First-principles data

| formula | space group | system | theory | remark | highest phonon wavenumber at q = 0 (without LO–TO splitting) [cm⁻¹] |
|---|---|---|---|---|---|
| ZnAg₂GeTe₄ | I4̄, #82 | +1.2% [100]/[001] shear strain | r2SCAN | without LO-TO splitting | 214 |